compound, case, theory, remark, intrinsic coercive field from the path's steepest slope (forward) [MV/cm], intrinsic coercive field from the path's steepest slope (backward) [MV/cm]
"Mg and Sn co-doped wurtzite AlN (8.33% and 8.33% of cation sites, respectively)", "stress-free, one quasi-random Al40Mg4Sn4N48 cell, uniform polarization reversal through the layered hexagonal structure", r2SCAN+rVV10, this method missed its lab check; real films switch at far lower fields, 27.5, 26.8
"Zn and Ti co-doped wurtzite AlN (16.7% and 16.7% of cation sites, respectively)", "(0001) film at 0% biaxial strain, one quasi-random Al32Zn8Ti8N48 cell, uniform polarization reversal through the layered hexagonal structure", DFT-LDA, the same calculation in r2SCAN+rVV10 missed its lab check; real films switch at far lower fields, 26.4, 25.7